Computed values

Within HSE06, Hf substituting for Ta in Ta2Nb2MoP5 (space group P-6m2) (1 in 6) is found to have a density of states within about 0.4 eV of the Fermi level of 0.204 states/eV per atom. Within HSE06, Ba substituting for La in LaSc5Al4 (space group P4/mmm) (1 in 4) is found to have a density of states within about 0.4 eV of the Fermi level of 0.468 states/eV per atom. A gallium-for-boron substitution (Ga_B) in MgRh3B (space group Pm-3m) (25% Ga) was studied in r²SCAN, where its density of states within about 0.4 eV of the Fermi level equals 0.724 states/eV per atom. Within PBEsol, Al substituting for Cu (site 1 of 2) in Cu3AsS4 (space group I-42m) (1 in 12) is found to have a density of states within about 0.4 eV of the Fermi level of 0.333 states/eV per atom. A cadmium-for-indium substitution (Cd_In) in Au3Ag7In2 (space group P2/m) (1 in 4) was studied in HSE06, where its density of states within about 0.4 eV of the Fermi level equals 0.275 states/eV per atom. A cadmium-for-aluminum substitution (Cd_Al) in Sr3Ga2Al2 (space group C2/m) (1 in 8) was studied in HSE06, where its density of states within about 0.4 eV of the Fermi level equals 0.501 states/eV per atom. Within HSE12, a platinum-for-antimony substitution (Pt_Sb) in permingeatite (Cu3SbSe4) (1 in 4) is found to have a density of states within about 0.4 eV of the Fermi level of 0.135 states/eV per atom. Within r²SCAN, a titanium-for-zirconium substitution (Ti_Zr) (site 1 of 2) in HfZrMoN3 (space group P-6m2) (1 in 8) is found to have a density of states within about 0.4 eV of the Fermi level of 0.517 states/eV per atom. Within r²SCAN, a neutral native boron interstitial (B_i) in Sc3Ir3BGe2 (space group P31m) (27-atom cell) is found to have a density of states within about 0.4 eV of the Fermi level of 0.276 states/eV per atom. Within HSE06, a neutral vacant antimony site (Va_Sb) (site 3 of 3) in Sr2CaPd3Sb4 (space group P-4m2) (30-atom cell) is found to have a density of states within about 0.4 eV of the Fermi level of 0.349 states/eV per atom. Mo3VS6Se2 (space group P3m1) was studied in LDA (VWN), where its density of states within about 0.4 eV of the Fermi level equals 0.228 states/eV per atom, its spin polarisation near the Fermi level equals -8.29 % and its largest spin moment on one atom equals 0.488 μB. A sodium-for-zirconium substitution (Na_Zr) in Zr6PtPd (space group Pm-3) (1 in 24) was studied in HSE06, where its density of states within about 0.4 eV of the Fermi level equals 0.820 states/eV per atom. Within PBEsol, a neutral vacant strontium site (Va_Sr) in Sr2Au4AlSn3 (space group P-4m2) (30-atom cell) is found to have a density of states within about 0.4 eV of the Fermi level of 0.430 states/eV per atom. WReS4 (space group Pmmn) was studied in r²SCAN, where its density of states within about 0.4 eV of the Fermi level equals 0.388 states/eV per atom. Within HSE03, a cobalt-for-germanium substitution (Co_Ge) in tantalum digermanide (space group P3_212) (1 in 18) is found to have a density of states within about 0.4 eV of the Fermi level of 0.255 states/eV per atom, a spin polarisation near the Fermi level of -1.91 %, a net spin moment of the cell of 1.876 μB and a largest spin moment on one atom of 1.931 μB. Ir3RhAl6 (space group P3m1) was studied in SCAN, where its density of states within about 0.4 eV of the Fermi level equals 0.458 states/eV per atom.